r2SCAN+U predicts that Cu2CoSiO5 (P21) has an average volume per atom of 11.0 Å³/atom. r²SCAN predicts that rhombohedral ZnAl10O16 (R3m) has an enthalpy of formation of -3.19 eV per atom. r²SCAN predicts that the (21-2) triclinic Gd2Mo4O15 surface (P-1) has a surface energy γ of 0.54 J/m^2. HSE06 predicts that orthorhombic ordered Zr0.75Ti0.25O2 (Fmm2) has a computed smallest direct band-gap energy E_g,dir of 5.22 eV and a calculated density of 5.67 g/cm^3.